Formula; Symmetry; Case; Theory; Result
SrCuF4; I4/mcm, no. 140; chlorine substitutional on fluorine (Cl_{F}), site fraction 1/16; r2SCAN meta-GGA; "lattice constant a 5.741 Å; lattice constant c 10.68 Å; mean distance from the doped site to its nearest neighbour 2.191 Å; change in volume per atom 3.582 %"
IrCoCu2Al6; P3m1; Au substituting for Ir, 1 in 4; r2SCAN meta-GGA; "lattice constant a 4.110 Å; lattice constant c 10.03 Å; mean distance from the doped site to its 11 nearest neighbours 2.683 Å; change in volume per atom 0.580 %"
Cd3Zn3S2Se4; P3m1, no. 156; -; HSE06 hybrid DFT; "lattice constant a 4.113 Å; lattice constant c 20.38 Å"
Ru2Al3; I4/mmm, no. 139; platinum substitutional on aluminum (Pt_{Al}) (next to 6 Al and 8 Ru), x_Pt = 3.7%; r2SCAN meta-GGA; "lattice constant a 3.084 Å; lattice constant c 14.28 Å; mean distance from the doped site to its 14 nearest neighbours 2.799 Å; change in volume per atom 0.482 %"
Tl3ClBr2; P-3m1; -; HSE06 hybrid DFT; "lattice constant a 4.721 Å; lattice constant c 11.56 Å; density 6.013 g/cm³; mean distance to the nearest neighbour 3.323 Å; mean distance from Tl to its 6 nearest neighbours 3.339 Å"
MgZn6Te7; R3m, no. 160; -; r2SCAN meta-GGA; "lattice constant a 4.353 Å; lattice constant c 74.93 Å"
KB3S5; P1, no. 1; -; r2SCAN meta-GGA; "lattice constant a 5.478 Å; lattice constant b 6.068 Å; lattice constant c 6.215 Å"
ilmenite-type CuVO3; R-3, no. 148; antimony substitutional on copper (Sb_{Cu}), site fraction 1/8; r2SCAN meta-GGA; "lattice constant a 4.975 Å; lattice constant c 14.30 Å; mean distance from the doped site to its 6 nearest neighbours 2.210 Å; change in volume per atom 3.279 %"